Calculated properties

orthorhombic Pt₅Cu₂Ga(100) (No. 55), 13.4 Å thick; BEEF-vdW (remark: doubtful: it includes the strain energy of another functional's geometry); surface energy σ 1.73 J/m^2
KAuCl4 (P21/c), (001) surface, 12.0 Å film; r2SCAN+SOC (remark: doubtful: it includes the strain energy of another functional's geometry); surface energy σ 0.13 J/m^2